Compound  Symmetry  System  Functional  Remark  Result
α-Al2O3  R-3c  Hf on Al's site next to Zr on Al's site, charge -1, spin 1/2, about C1 symmetry, nucleus: Al with 6 O at 1.82 to 1.99 Å, 3.23 Å from the atom with the most spin  HSE06  -  quadrupole coupling eQVzz/h of ²⁷Al -4.44 MHz; field-gradient asymmetry η 0.44; net spin on the atom (in its Voronoi cell) 0.007 electrons; net s spin on the atom (in its PAW sphere) 0.002 electrons; net d spin on the atom (in its PAW sphere) 0.002 electrons
4H-SiC  P63mc  Mg on Si's site next to O on C's site, 4H polytype, charge +1, spin 1/2, on the hexagonal site of C and the quasi-cubic site of Si, about C1 symmetry  r2SCAN on HSE06 geometries  -  net spin on all the C atoms 0.92 electrons; net spin on all the Mg atoms 0.05 electrons; net spin on all the O atoms 0.00 electrons; net spin on all the Si atoms 0.03 electrons
rocksalt-structured GaN with 8.33% of its cation sites taken by Li and 8.33% by Ta  -  zero pressure, one Ga₄₀Li₄Ta₄N₄₈ SQS  HSE06 on r2SCAN+rVV10 geometries  the same calculation in r2SCAN+rVV10 missed its lab check  energy relative to the wurtzite phase 590.3 meV per formula unit
amorphous oxide of Ga and Zn in the atomic ratio 1:1  -  O atom (neighbours Ga at 1.84 Å (which has 4 O), Ga at 1.85 Å (4 O), Zn at 1.98 Å (4 O)), undefected host, quenched structure no. 1, broadening width 1 eV, energies corrected to reproduce the experimental peak in ZnO  r2SCAN with a full core hole  not checked against measurements; a learned potential made the glass  peak cross-section of the O K-edge absorption (1st of 3 peaks) 1.24 Mb; peak cross-section of the O K-edge absorption (2nd of 3 peaks) 0.90 Mb; peak cross-section of the O K-edge absorption (3rd of 3 peaks) 0.45 Mb
amorphous multicomponent oxide with In, Ga and Zn cations in a mole ratio of 1:3:2  -  O atom (bonded to 2 In and 1 Ga at 1.87 to 2.23 Å), defect-free quenched configuration #8  HSE06 on r2SCAN geometries  such values missed their lab check; a learned potential made the glass  quadrupole coupling C_Q of ¹⁷O 5.99 MHz
amorphous multicomponent oxide with In, Ga and Zn cations in a mole ratio of 1:2:1  -  Ga atom (neighbours O at 1.82, 1.83 and 1.87 Å; H at 1.65 Å; nearest metal Ga at 3.07 Å; 1.65 Å from the defect) at interstitial H (charge -1; as H on metal; nearest metals Ga at 1.7 Å, In at 2.1 Å, Zn at 3.5 Å, Ga at 3.6 Å and Ga at 3.8 Å)  LAK ΔSCF on r2SCAN geometries  not checked against measurements; a learned potential made the glass; usually not the lowest form at this charge; includes a lasting rearrangement of the glass; without the cell's charged background, about 0.2 eV higher per unit of positive charge  core-level Ga 2p binding-energy shift (relative to its element's mean in the defect-free film) -0.32 eV
a shorted capacitor of wurtzite AlN (0001) between Ti-ended TiN(111) electrodes  -  8 cation planes thick, rock-salt TiN strained to fit the film, abrupt single-domain model, with 2/3 N added for each outermost cation at its top interface, at the top electrode  PBEsol on r2SCAN+rVV10 geometries  the same calculation in r2SCAN+rVV10 missed its lab check; an electrode reconstructed; includes any change in the interface's bonding  change in the electron barrier on polarization switching (pointing away from the electrode minus toward it) 0.11 eV
Si(001)/SiO₂/HfO₂ stack  -  O atom (bonded to 2 Si at 1.64 to 1.68 Å with an angle of 140°; 5.8 Å from the defect's centre; 0.1 Å into the Si from the Si/SiO2 interface at the channel's upper face) at interstitial H (charge -1; 1.4 Å into the amorphous SiO2 from the Si/SiO2 interface at the channel's upper face) in a stack  r2SCAN ΔSCF on HSE06 geometries  atoms' shifts narrowly missed their lab check; one small model of the interface; includes this model's interface dipole  core-level O 1s binding-energy shift (relative to the mean line inside the amorphous SiO2 on the channel's upper face without the defect) -1.36 eV
InAs (F-43m) with Zr replacing 3.12% of the In atoms (5.6×10²⁰ cm⁻³)  -  periodic array of neutral dopants, at the undoped r2SCAN+rVV10 lattice, site symmetry 222, no spin-orbit coupling  TASK on r2SCAN geometries  not checked against measurements; another form is close in energy, and other methods may prefer it; dopant states pin the Fermi level, so the carrier count is an estimate  mean energy of the minority-spin Zr d level in the conduction band (above the valence band edge) 2.50 eV; bottom of the minority-spin Zr d level in the conduction band (above the valence band edge) 2.17 eV; top of the minority-spin Zr d level in the conduction band (above the valence band edge) 3.02 eV; filling of the minority-spin Zr d level in the conduction band 0.0 %; share on Zr of the minority-spin Zr d level in the conduction band 40 %
perfect crystal of L12 Al3Sc  -  normal tension on (111) at 0 K, lateral lattice clamped, no shear, smallest repeating cell (slip-free)  r2SCAN  -  mean lateral stress (at the highest normal stress, tension positive) 3.6 GPa
an uncharged 180° domain wall in an SnS-type monolayer of Pb2SSe (Pb and S above, Pb and Se below)  -  started on a row with an upper metal, two walls per 10 cells  r2SCAN+rVV10  not checked against measurements; the walls overlap; the wall may be at a saddle, and functionals differ widely  wall energy (negative if stripes are preferred) 2.89 meV/Å; peak polar displacement between the walls as a share of the uniform layer's 0.84
α-quartz SiO₂(101̄0) with 7.6 vicinal silanols per 100 Å²  -  etch step (*O)2SiF2 + Cl2(g) → (*O)SiClF2 + *OCl (Cl2 breaking the Si-O back bond; once the site has reacted with 1 HF), 1.31 nm² surface cell  HSE06-D3(BJ)//r2SCAN+rVV10 with a CCSD(T) cluster correction  r2SCAN+rVV10 missed its lab check on barriers; a lower path may exist  activation barrier (from the adsorbed state) 3.73 eV; transition-state energy (relative to the separated reactants) 3.40 eV; reverse barrier 1.16 eV; overall barrier (largest rise from any state to a later one) 3.73 eV
IrCl(CO)₃ on Al/Ir-terminated IrAl(110) with 7.8 preadsorbed H atoms/nm²  -  surface cell area 1.02 nm²  optB88-vdW//rev-vdW-DF2  the same calculation in rev-vdW-DF2 missed its lab check on clean surfaces; a bond is so stretched that an adsorbate may be little more than its pieces; an adsorbed state may be short-lived; it may split as it lands  change in adsorption energy from the clean surface (positive if weaker) 0.03 eV
an extra O atom in amorphous Ti47N33O20  -  in one cell, at the highest saddle of the easiest endless path, with nearby atoms Ti 1.93, Ti 2.00, Ti 2.08, Ti 2.15 Å away  r2SCAN  a learned potential made the glass  Bader charge of O -1.32 e; rough partial volume of O 4.4 Å³; change in the cell's magnetic moment on adding O 0.72 μB; largest displacement of a host atom (one of O) 1.36 Å
a shorted capacitor of polar (Pca21) Hf0.5Zr0.5O2 (001) between Ag(111) electrodes  -  8 cation planes thick, ordered alloy, fcc Ag strained to fit the film, abrupt single-domain model, polarization counted from cubic fluorite  LDA on r2SCAN+rVV10 geometries  the same calculation in r2SCAN+rVV10 missed its lab check; includes any change in the interface's bonding  change in the electron barrier on polarization switching (pointing away from the electrode minus toward it) -0.48 eV
monoclinic HfO2  P21/c  Ca on Hf's site next to Nb on Hf's site, charge -2, spin 1/2, about C1 symmetry  r2SCAN on HSE06 geometries  -  net spin on all the Ca atoms 0.00 electrons; net spin on all the Hf atoms 0.06 electrons; net spin on all the Nb atoms 0.73 electrons; net spin on all the O atoms 0.21 electrons
dissociation of adsorbed NH₃ into adsorbed NH₂ and H on Rh(100)  -  -  harmonic transition-state theory on rev-vdW-DF2  this method missed its lab check on barriers  log10 of the forward rate constant in s⁻¹ (200 °C) 3.0; log10 of the forward rate constant in s⁻¹ (300 °C) 4.5; log10 of the forward rate constant in s⁻¹ (400 °C) 5.6; log10 of the backward rate constant in s⁻¹ (300 °C, per site at unit coverages) 3.0; log10 of the reaction probability per collision from the gas (300 °C) -1.0
SiH₄* → SiH₃* + H* on Ni/Si-terminated NiSi(111) with 1.7 preadsorbed CH₂CHCH₂ per nm²  -  surface cell area 1.16 nm²  optB88-vdW//rev-vdW-DF2  the same calculation in rev-vdW-DF2 missed its lab check on clean surfaces' barriers; it binds differently on the clean surface; the clean surface's value is doubtful  energy of the transition state less that on the clean surface, both relative to the gas 0.01 eV
zirconium dioxide (ZrO₂)  Pca2₁, #29  polar orthorhombic cell, lattice parameters b < c < a, [100] uniaxial tension, remaining stresses fully relaxed  RPBE  past the peak, where the crystal may have given way  true tensile stress (at 2.5% tensile strain) 1.82 GPa
amorphous oxide of In and Zn in the atomic ratio 1:1  -  O atom (bonded to 3 In and 1 Zn; 3.03 Å from the defect) at an O vacancy holding two H (charge +2; as one H on metal and a hydroxyl; the missing O was bonded to 3 In; nearest metals In at 1.9 Å, In at 2.3 Å, In at 2.7 Å, Zn at 3.3 Å and Zn at 3.4 Å)  r2SCAN  such values missed their lab check; a learned potential made the glass; includes a lasting rearrangement of the glass  quadrupole coupling C_Q of ¹⁷O 1.52 MHz; field-gradient asymmetry η 0.67
wurtzite-structure ZnO (101̄0) facet taken from the bare state to a surface loading of 4.5 H atoms per nm²  -  removal of one surface atom as H2O(g), 1.34 nm² surface cell  r2SCAN+rVV10  not checked against measurements; an upper bound  removal energy (at the easiest site found, with any ligands taken from the surface) 1.28 eV
bare (111)-oriented aluminum surface  -  O atom (bonded to 3 Al of the surface) of reacted W(CO)6 (split into C6O5W (on Al) and O (on Al)), at a coverage of 0.91/nm²  r2SCAN on r2SCAN+rVV10 geometries  other products may be lower  Bader charge of O (ground state) -1.75 e; Bader charge of O (with the core hole, counting its charge) -1.06 e; adsorbate's gain of Bader electrons with the core hole (which overstates the charge transfer) 0.37
SiF₃-SiH₂SiH₃(aq)  -  pre-attack state, target bond denoted by the dash  ωB97M-V/SMD//B3LYP-D4  -  Si-Si Wiberg bond order (bond to the leaving group) 0.93; intrinsic atomic orbital charge on the central Si 1.70 e; intrinsic atomic orbital charge on the leaving Si 0.14 e; HOMO energy -10.475 eV; LUMO energy (may be a diffuse state) 0.855 eV
gaseous Ru(acac)2(cod)⁺  -  cation of: bis(acetylacetonato)(1,5-cyclooctadiene)ruthenium  ωB97M-V//ωB97X-D3(BJ)  -  ground-state spin multiplicity 2